1. KMnF4 (space group P21/c), (010) surface, 3.8 Å film: DFT-PBEsol net spin moment 0.67 μ_B/atom